Simulation summary

r²SCAN+rVV10 predicts that Ba2LaMnTe5 (Cmc21) has a shear elastic modulus of 16.3 GPa, an elastic modulus (E) of 41.8 GPa, a Poisson coefficient of 0.29, a crystallographic density D_x of 5.61 g cm⁻³, a modulus of hydrostatic compression of 32.1 GPa and a universal elastic anisotropy (A_U) of 0.48.